Calculated properties

## K3AcNp2Se6 (space group C2/m, #12)
r2SCAN+rVV10 results
mean Bader basin volume (K): 21.8 Å³
mean Bader basin volume (Ac): 25.6 Å³
mean Bader basin volume (Np): 22.8 Å³
mean Bader basin volume (Se): 40.4 Å³

## Sr2PdPt3Bi4 (space group P-4m2, #115)
r2SCAN+rVV10 results
mean Bader basin volume (Sr): 20.4 Å³
mean Bader basin volume (Pd): 22.9 Å³
mean Bader basin volume (Pt): 27.8 Å³
mean Bader basin volume (Bi): 26.4 Å³

## Cs2CdHfS4 (space group Fddd, #70)
r2SCAN+rVV10 results
mean Bader basin volume (Cs): 40.1 Å³
mean Bader basin volume (Cd): 20.6 Å³
mean Bader basin volume (Hf): 14.4 Å³
mean Bader basin volume (S): 37.6 Å³

## Ca5MgSe6 (space group C2/m, #12)
r2SCAN+rVV10 results
mean Bader basin volume (Ca): 13.6 Å³
mean Bader basin volume (Mg): 6.6 Å³
mean Bader basin volume (Se): 37.3 Å³

## KCaCuH4 (space group P21/m, #11)
r²SCAN results
mean Bader basin volume (K): 23.1 Å³
mean Bader basin volume (Ca): 13.8 Å³
mean Bader basin volume (Cu): 17.0 Å³
mean Bader basin volume (H): 11.9 Å³

## Sr2Mn3As2O2 (space group I4/mmm, #139)
r²SCAN results
mean Bader basin volume (Sr): 17.1 Å³
mean Bader basin volume (Mn): 13.0 Å³
mean Bader basin volume (As): 29.2 Å³
mean Bader basin volume (O): 13.7 Å³

## FeV2O6 (space group P42nm, #102)
r2SCAN+U results
mean Bader basin volume (Fe): 7.4 Å³
mean Bader basin volume (V): 6.5 Å³
mean Bader basin volume (O): 11.5 Å³

## Zr2FeIr9 (space group P4/mmm, #123)
r²SCAN results
mean Bader basin volume (Zr): 10.8 Å³
mean Bader basin volume (Fe): 9.2 Å³
mean Bader basin volume (Ir): 16.5 Å³

## AgGe2SbTe4 (space group Fmm2, #42)
r2SCAN+rVV10 results
mean Bader basin volume (Ag): 21.3 Å³
mean Bader basin volume (Ge): 21.2 Å³
mean Bader basin volume (Sb): 25.5 Å³
mean Bader basin volume (Te): 33.1 Å³

## K2Ag2PbF6 (space group C2/m, #12)
r²SCAN results
mean Bader basin volume (K): 19.8 Å³
mean Bader basin volume (Ag): 22.1 Å³
mean Bader basin volume (Pb): 21.8 Å³
mean Bader basin volume (F): 16.2 Å³

## Y3AgCd3Ga2 (space group P-62m, #189)
r²SCAN results
mean Bader basin volume (Y): 17.2 Å³
mean Bader basin volume (Ag): 23.5 Å³
mean Bader basin volume (Cd): 24.0 Å³
mean Bader basin volume (Ga): 26.8 Å³

## RaSi2P2 (space group P42mc, #105)
r²SCAN results
mean Bader basin volume (Ra): 29.5 Å³
mean Bader basin volume (Si): 16.0 Å³
mean Bader basin volume (P): 30.4 Å³

## Y2Ni5Pt5 (space group Pmmm)
r²SCAN results
mean Bader basin volume (Y): 14.3 Å³
mean Bader basin volume (Ni): 12.9 Å³
mean Bader basin volume (Pt): 19.2 Å³

## BaCeI2Br2 (space group C2/c, #15)
r2SCAN+U results
mean Bader basin volume (Ba): 28.1 Å³
mean Bader basin volume (Ce): 23.7 Å³
mean Bader basin volume (I): 49.2 Å³
mean Bader basin volume (Br): 37.8 Å³

## Mg2Pd2AgZn5 (space group P4/mbm, #127)
r²SCAN results
mean Bader basin volume (Mg): 6.3 Å³
mean Bader basin volume (Pd): 22.6 Å³
mean Bader basin volume (Ag): 20.6 Å³
mean Bader basin volume (Zn): 16.4 Å³

## KLa2OsO6 (space group P21/c, #14)
r²SCAN results
mean Bader basin volume (K): 16.6 Å³
mean Bader basin volume (La): 19.2 Å³
mean Bader basin volume (Os): 10.8 Å³
mean Bader basin volume (O): 14.0 Å³